DFT results

When Ir4Pt4Cu3Ni3 (space group P1) is calculated with HSE06, the density of states N(E) averaged over approximately E_F ± 0.4 eV is 0.728 states/eV per atom.
We ran rev-vdW-DF2 on tetragonal ScHf2Al9 (space group #123) and found that its density of states N(E) averaged over approximately E_F ± 0.4 eV is 0.364 states/eV per atom.
We ran r2SCAN on orthorhombic AlCoNiCu (space group #47) and found that its density of states N(E) averaged over approximately E_F ± 0.4 eV is 0.630 states/eV per atom, its degree of spin polarisation around E_F is -52.02 % and its largest atomic spin magnetic moment is 1.147 Bohr magnetons.
When cubic Rh6SnSb (space group #225) is calculated with r2SCAN+SOC, the density of states N(E) averaged over approximately E_F ± 0.4 eV is 0.900 states/eV per atom.
When orthorhombic PdAu5In2 (space group #55) is calculated with SCAN+rVV10, the density of states N(E) averaged over approximately E_F ± 0.4 eV is 0.359 states/eV per atom.
We ran r2SCAN on hexagonal Zr5CoSb3 (space group #193) and found that its density of states N(E) averaged over approximately E_F ± 0.4 eV is 0.656 states/eV per atom.
When Y2AgZn4Al3 (space group C222) is calculated with HSE12s (remark: doubtful), the density of states N(E) averaged over approximately E_F ± 0.4 eV is 0.321 states/eV per atom.
We ran r2SCAN on Al replacing Ga (Al_Ga) (site 2 of 3) in orthorhombic Sr2Au3Ga4Sb (space group #21) (1 in every 12 substituted) and found that its density of states N(E) averaged over approximately E_F ± 0.4 eV is 0.355 states/eV per atom.
When anti-ThCr2Si2-type La2BiO2 is calculated with r2SCAN, the density of states N(E) averaged over approximately E_F ± 0.4 eV is 0.158 states/eV per atom.
We ran PBEsol on tetragonal WMoGeSi3 (space group #99) and found that its density of states N(E) averaged over approximately E_F ± 0.4 eV is 0.157 states/eV per atom.
When orthorhombic La8Sb2SeS5 (space group #69) is calculated with vdW-DF2, the density of states N(E) averaged over approximately E_F ± 0.4 eV is 0.599 states/eV per atom.
We ran HSE06 on W replacing Pd (W_Pd) (next to 5 Pd and 5 Ti) in tetragonal Ti3Pd5 (space group #123) (1 in every 20 substituted) and found that its density of states N(E) averaged over approximately E_F ± 0.4 eV is 0.576 states/eV per atom.
When rhombohedral perovskite LaCuO3 is calculated with LDA, the density of states N(E) averaged over approximately E_F ± 0.4 eV is 0.263 states/eV per atom.
When rhombohedral RhPd3Te6 (space group #146) is calculated with r2SCAN (remark: doubtful), the density of states N(E) averaged over approximately E_F ± 0.4 eV is 0.464 states/eV per atom.
When a neutral La vacancy (V_La) in tetragonal LaScPd6 (space group #123) (32 atoms/cell) is calculated with r2SCAN, the density of states N(E) averaged over approximately E_F ± 0.4 eV is 0.597 states/eV per atom.
We ran r2SCAN+rVV10 on W replacing Ti (W_Ti) (site 2 of 2) in rhombohedral ZrTi4N2 (space group #166) (1 in every 16 substituted) and found that its density of states N(E) averaged over approximately E_F ± 0.4 eV is 0.832 states/eV per atom.
When Cd substituting for In in Sc3In2Te6 (space group C2/m) (1 in 6) is calculated with r2SCAN, the density of states N(E) averaged over approximately E_F ± 0.4 eV is 0.216 states/eV per atom.
We ran HSE12s on cubic PdAl2 (space group #225) (remark: doubtful) and found that its density of states N(E) averaged over approximately E_F ± 0.4 eV is 0.285 states/eV per atom.
We ran PBEsol on a neutral Fe-on-In antisite in FeIn2O4 (space group I41/amd) (28-atom cell) and found that its density of states N(E) averaged over approximately E_F ± 0.4 eV is 0.513 states/eV per atom, its degree of spin polarisation around E_F is -95.68 %, its net spin magnetic moment per cell is 21.22 Bohr magnetons and its largest atomic spin magnetic moment is 3.632 Bohr magnetons.
When Y replacing La (Y_La) (12-fold site) in orthorhombic La2Zn2Al3 (space group #63) (doped with 25% yttrium) is calculated with r2SCAN+SOC, the density of states N(E) averaged over approximately E_F ± 0.4 eV is 0.489 states/eV per atom.
We ran r2SCAN+SOC on Hf replacing Zr (Hf_Zr) (10-fold site) in orthorhombic Zr2CuSi4 (space group #63) (doped with 25% hafnium) and found that its density of states N(E) averaged over approximately E_F ± 0.4 eV is 0.258 states/eV per atom.
We ran SOGGA on Mg replacing Pt (Mg_Pt) in fluorite-type platinum dialuminide (1 in every 8 substituted) and found that its density of states N(E) averaged over approximately E_F ± 0.4 eV is 0.391 states/eV per atom.
We ran r2SCAN+SOC on LaY2Ga6 (space group P-31m) and found that its density of states N(E) averaged over approximately E_F ± 0.4 eV is 0.399 states/eV per atom.
When tetragonal Co5BSi2 (space group #140) is calculated with PBEsol, the density of states N(E) averaged over approximately E_F ± 0.4 eV is 0.921 states/eV per atom, the degree of spin polarisation around E_F is -39.33 % and the largest atomic spin magnetic moment is 1.108 Bohr magnetons.